DFT (r2SCAN) predicts that heavily doped InAs (F-43m) with 3.7% substitution of As by Te ([Te] = 6.6×10²⁰ cm⁻³) (host at its undoped r2SCAN+rVV10 lattice constants, with regularly spaced neutral dopants) (remark: the same calculation in HSE06 missed its lab check) has a relative shift in the optical (conductivity) effective mass caused by the spin–orbit interaction (undoped host, rigid-band model, matched electron concentration) of 0.0 %. DFT (r2SCAN) predicts that an O atom (bonded to 4 In; 3.60 Å from the defect) at interstitial H (charge +1; as a hydroxyl; nearest metals Ga at 2.5 Å, In at 2.7 Å, Ga at 2.9 Å, Ga at 3.2 Å and In at 3.2 Å) in amorphous indium gallium oxide with an atomic In:Ga ratio of 3:1 (remark: such values missed their lab check; a learned potential made the glass) has a ¹⁷O NMR quadrupolar coupling parameter C_Q of 2.84 MHz and an electric field gradient asymmetry parameter of 0.32. r²SCAN+rVV10//rev-vdW-DF2 gives the Al3Ti(110) surface reaction AlH(N(CH3)3) → AlH + N(CH3)3 (Al termination, all species adsorbed) (remark: the same calculation in rev-vdW-DF2 missed its lab check) a forward activation barrier from the adsorbed reactant of 0.65 eV. r²SCAN+rVV10 on rescaled r²SCAN geometries gives O trapped at a vacancy of Ti in TiSi2 (Cmcm) (O next to 3 Si, including the vacancy's formation, O taken from O2 gas, removed Ti referred to the pure element) (remark: not checked against measurements) an energy of solution ΔE_sol (ZPE not included) of 1.19 eV and a ZPE-corrected solution energy (ZPE from r2SCAN) of 1.22 eV. optB88-vdW//rev-vdW-DF2 predicts that the reaction cyclo[C(C(C)(CH3))CCC(C)CHCH]* → CH3C(C)C(CC)CHCHCC* on Ru(0001) (remark: not checked against measurements) has a reaction energy for separately adsorbed reactants and products of 0.06 eV. optB88-vdW//rev-vdW-DF2 gives Al atom adsorbed on the Cu(111) surface (remark: the same calculation in rev-vdW-DF2 missed its lab check) an E_f vs. bulk Al of 0.14 eV. DFT (r2SCAN) gives Al2O3 (R-3c, #167) (corundum prototype, stretched to equal strain along both in-plane axes of (10-10), perpendicular strain optimized) (remark: past the first instability in r2SCAN) an in-plane Cauchy stress (σ1 + σ2)/2 under 12% biaxial strain of 5.62 GPa. transition-state theory on rev-vdW-DF2//r²SCAN+rVV10 predicts that the reaction C3H7Si* → C3H7* + Si* at a full inhibitor layer of trichloro(propyl)silane (bound by Si(nPr)Cl3 → SiC3H7* + 3 Cl*; 2.0 per nm²) on clean Mo(110) surface (in-plane cell area 1.54 nm²) (remark: r2SCAN+rVV10 missed its lab check on layers' densities and losses; other bonds change too; the products may lie far above their lowest places) has a log10(k_−1/s⁻¹) for the reverse step at 250 °C of 9.0. r²SCAN on r²SCAN+rVV10 geometries predicts that reacted SiHCl3 (split into Cl2Si (on Co), H (on Co) and Cl (on Co)) on clean Co(0001) surface (surface coverage 1.19 nm⁻²) (remark: other products may be lower) has a work function with the adsorbate present of 5.10 eV. r²SCAN+rVV10 gives the band of the rock of NH2 bonded to Si (4 modes per cell) at the reacting site after the step N-H* + HfCl4 → N-HfCl3* + HCl on α-cristobalite SiO2(101) with 4.9 NH2 per nm² (1.6 nm² cell) (remark: not checked against measurements; one of several forms of this termination; the product may have lower forms; less sure, as it couples to atoms that were held) an IR intensity per cell with the field normal to the surface of 8.4 km/mol. HSE06 on r²SCAN geometries gives an O atom (bonded to 2 Ga and 2 Zn; 4.00 Å from the defect) at interstitial H (charge -1; as H on metal; nearest metals In at 1.8 Å, In at 1.8 Å, Ga at 2.7 Å, Ga at 3.1 Å and In at 3.2 Å) in InGaZnO4 in the amorphous phase (remark: such values missed their lab check; a learned potential made the glass; usually not the lowest form at this charge) a ¹⁷O NMR quadrupolar coupling parameter C_Q of 3.01 MHz. r²SCAN+rVV10//rev-vdW-DF2 predicts that the cyclopentadiene/Ir(111) adsorption system (remark: the same calculation in rev-vdW-DF2 missed its lab check) has an adsorbate binding energy (negative = attractive) of -2.87 eV and a ΔEf [CH4(g)/H2(g) reference] of 3.89 eV. ωB97X-D3(BJ) predicts that gaseous Ti(NMe2)(OH)3⁻ (doublet, anion of: (dimethylamido)trihydroxotitanium) has a minimum hydroxo ligand spin population (Hirshfeld) of 0.01 and a highest Hirshfeld spin population of any OH ligand of 0.04. r²SCAN+rVV10 predicts that a T-phase (P42/nmc) Hf0.5Zr0.5O2 (001) film with 6 layers of metal ions and vacuum on both sides (indexed on a 3.6 × 3.6 × 5.2 Å cell, Hf and Zr in alternate planes, at +3% biaxial strain, bare, held to its symmetry) (remark: not checked against measurements) has an in-plane σ_bulk parallel to the 5.21 Å cell edge at the same strain (σ > 0 in tension) of 16.67 GPa, a normal stress in the film plane at 90° to the 5.21 Å cell edge for bulk material under identical strain (compression negative) of 16.50 GPa and a magnitude of the in-plane shear stress along the 5.21 Å cell edge in the bulk crystal at the same strain of 0.02 GPa. r²SCAN on r²SCAN+rVV10 geometries predicts that an O atom (in CO2; bonded to C, and to Hf of the surface; one of 2 alike) of reacted CO2 (turned into CHO3 (with OH from the slab, on Hf)) on hydroxylated monoclinic HfO2(-111), with 2.3 terminal OH and 2.3 bridging OH per nm² (coverage 0.76 per nm²) (remark: other products may be lower) has a Bader effective charge of oxygen in the ground state of -1.25 e, a final-state Bader charge of O, including the core-hole charge of -0.71 e, a core-hole-induced increase in the adsorbate's Bader electron count (overestimates CT) of 0.33 and a range of initial-state O 1s core-level shifts among like atoms (max − min) of 0.16 eV. r²SCAN-D4//ωB97X-D3(BJ) gives gaseous HfF4(SMe2) (name: (dimethyl sulfide)tetrafluorohafnium) (remark: not checked against measurements) a vertical ionization energy of 9.95 eV, a first adiabatic ionization energy (cation fragmented but still loosely held together) of 8.89 eV, an adiabatic electron affinity (AEA) with the anion as a loose complex of fragments of 0.82 eV and a vertical detachment energy of the anion (weakly bound fragments) of 4.31 eV. DFT (r2SCAN) gives a Ga atom (neighbours O at 1.86, 1.89 and 1.89 Å; nearest metal Ga at 2.86 Å; 1.94 Å from the defect) with the most spin in its sphere at an O vacancy holding one H (charge 0; as H on metal; the missing O was bonded to 3 Ga; nearest metals Ga at 1.9 Å, Ga at 1.9 Å, Ga at 2.0 Å, Ga at 3.1 Å and Ga at 3.6 Å) in amorphous In-Ga oxide (In:Ga = 1:5) (remark: a learned potential made the glass; this form is never the stable one in HSE06) a s-orbital spin population in the atom's PAW sphere of 0.196 electrons, an on-site p spin magnetisation within the PAW radius of 0.152 electrons and a d-projected spin population within the atomic PAW sphere of -0.005 electrons. DFT (r2SCAN) predicts that the coincidence interface of B20 CoSi(001) with TiN(001) (matched at 4:9 surface cells, rotated by 0°, TiN strained by -2.4% and -2.4%) (remark: not checked against measurements; an idealized interface; the interface was relaxed in a higher electronic state) has a cleavage work within the CoSi film or substrate, leaving its interfacial layer attached of 2.92 J m-2. DFT (r2SCAN) predicts that Pd substituting for Zr in m-ZrO2 (charge state -2) (remark: such values missed their lab check, which had only other elements) has a Zr 3d XPS binding energy shift from the pristine host (initial-state approximation, one atom 2.9 Å away from the defect center) of -0.27 eV, a Zr 3d XPS binding energy shift from the pristine host (initial-state approximation, one atom 3.2 Å away from the defect center) of -0.27 eV, a mean initial-state Zr 3d binding energy shift from the pristine crystal for 2 atoms at 3.6 Å from the defect centre, 3rd highest in value of 3 inequivalent sets there of -0.48 eV, a Zr 3d BE shift vs. defect-free bulk in the initial-state approximation (single atom 3.6 Å from the defect centre, 2nd highest in value of 3 environments at this distance) of -0.40 eV, an initial-state Zr 3d core-level binding-energy shift relative to the perfect crystal (single atom 3.6 Å from the defect center, highest value among 3 inequivalent sites at that distance) of -0.32 eV and an initial-state Zr 3d BE shift vs. pristine bulk (one atom at 4.1 Å from the defect center, lower-valued of 2 distinct environments there) of -0.64 eV. transition-state theory on r²SCAN+rVV10 predicts that MoCl5 adsorbed on a full inhibitor layer of (dimethylamino)trimethylsilane (bound by SiMe3(NMe2) + H* → SiC3H9* + C2H7N; 2.0 per nm²) on OH- and NH-terminated β-Si3N4(0001) (6.0 OH/nm², 6.0 NH/nm²) (1.50 nm² supercell, gas pressure 10 Pa) (remark: not checked against measurements; the slab has a lower form; with estimated vibrations) has a log10 θeq of the intact molecule at 400 °C, neglecting reactions of -10.2. CCSD(T)//ωB97X-D3(BJ) predicts that the gas-phase dissociative ionization e⁻ + LuBr2 → LuBr⁺ + Br + 2 e⁻ (remark: not checked against measurements) has a reaction threshold energy from thermochemistry at 0 K of 10.81 eV. HSE06 (partly with r²SCAN force constants) + T-matrix and Boltzmann transport gives Ge substituting for B in c-BN (defect charge +1, concentration 1e20 cm⁻³, carrier-phonon scattering not included) (remark: the same calculation in r2SCAN missed its lab check on dopants that give free carriers; the defect's scattering is probably a little low; from a small supercell, whose images affect the defect strongly) a phonon thermal conductivity at room temperature with defect-induced force-constant changes but no mass difference of 658 W/m·K. r²SCAN+SOC predicts that HfOsGe (P-62m, #189) (structure optimized with r2SCAN) has a specific Sharvin conductance, (0001) plane of 0.753 ×10¹⁵ S/m², a specific Sharvin conductance, (10-10) plane of 0.221 ×10¹⁵ S/m², a specific Sharvin conductance, (11-20) plane of 0.220 ×10¹⁵ S/m² and a specific Sharvin conductance, (10-11) plane of 0.655 ×10¹⁵ S/m². TASK on r²SCAN geometries predicts that R3m-phase InGaZnO4 doped on the In site at Lu/(Lu + In) = 11.1 at.% (1.4×10²¹ Lu atoms/cm³) (crystalline, Ga and Zn in distinct layers, ordered neutral dopants, lattice constants fixed at pristine r2SCAN values, SOC neglected) (remark: not checked against measurements) has an electron–dopant scattering potential (rms matrix element × cell volume) for states 0.73 Å⁻¹ apart and 1.51 eV from the band edge of 38 eV Å³.